Computed values

Compound & Space group & System & Functional & Ionization potential [eV] \\
\hline
ZrO2 & P42/nmc & (100) surface, 10.8 Å film & DFT-r2SCAN & 6.06 \\
ordered Sn$_{0.25}$Si$_{0.75}$C & P3m1, #156 & (11-20) face, 8.0 Å thick film & PBE+D3(BJ) & 5.02 \\
gamma-P$_3$N$_5$ & - & (1 0 0) face, 3.9 Å thick film & DFT-r2SCAN & 5.12 \\
ordered NiCl$_{1.5}$Br$_{0.5}$ & C2/m, #12 & 2D form, 1L & DFT-PBE & 6.44 \\